gas-phase dissociative ionization e⁻ + TiF(NMe2) → TiF⁺ + NMe2 + 2 e⁻
functional: B2GP-PLYP-D3(BJ)//ωB97X-D3(BJ)
remark: not checked against measurements
thermodynamic threshold energy at 0 K: 10.49 eV